DFT results

DFT (r2SCAN) run on Y6GaSe5 [C2/m], (10-1) surface finished: work function = 2.8 eV
DFT (r2SCAN) run on Pd2AuHg [Fm-3m], (211) surface finished: work function = 4.8 eV